First-principles data

compound	space group	system	method	remark	result
ordered CsAuI1.5Cl1.5	Fmm2	[001] axis strained uniaxially by +1.2%	DFT-PBE	-	energy relative to the unstrained cell 0.256 meV/atom; uniaxial stress, positive in tension 0.182 GPa
wurtzite InN	P63mc	+3% biaxial strain in the (0001) plane	PET-OMat-S+D3(BJ) (machine-learned potential)	-	energy relative to the unstrained cell 20.02 meV/atom; mean in-plane stress, positive in tension 6.542 GPa
monoclinic scandium oxide	-	uniaxial ε_[001] = +4.5%, ε⊥ = 0	rigid-ion Morse (force field)	-	energy relative to the unstrained cell 27.02 meV/atom; uniaxial stress, positive in tension 15.99 GPa
Ge2SiN4	Cc	under biaxial strain of -0.75% in the (001) plane	PET-OMAD-S (machine-learned potential)	-	energy relative to the unstrained cell 1.681 meV/atom; mean in-plane stress, positive in tension -3.399 GPa
ordered MnS0.5Se0.5	P3m1	biaxially strained by +1.6% in the (10-10) plane, cell otherwise fixed	PET-OMat-S (machine-learned potential)	not the ground state	energy relative to the unstrained cell 4.610 meV/atom; mean in-plane stress, positive in tension 1.830 GPa
OsRuB4	Pmm2	-2% biaxial strain in the (001) plane	MACE-MPA-0 (machine-learned potential)	-	energy relative to the unstrained cell 14.63 meV/atom; mean in-plane stress, positive in tension -13.89 GPa
NbOI2	C2	-1% uniaxial strain along [001]	MACE-MPA-0+D3(BJ) (machine-learned potential)	-	energy relative to the unstrained cell 0.598 meV/atom; uniaxial stress, positive in tension -0.701 GPa
InAlN2	Cm	+1.5% uniaxial strain along [100]	MACE-MPA-0+D3(BJ) (machine-learned potential)	-	energy relative to the unstrained cell 1.841 meV/atom; uniaxial stress, positive in tension 3.062 GPa